Crystal, Space group, System, Functional, Remark, "ΔEb for electron capture, q = +1 (classical, from potential energy curves along the configuration coordinate) [eV]"
monoclinic HfO2, P21/c, "La on Hf's site next to interstitial H, net spin 1 μB at charge +1 and 0 μB at charge 0, in a metastable form at charge 0", DD-r²SCAN, "such barriers missed their lab check, and real ones can be far lower", 1.84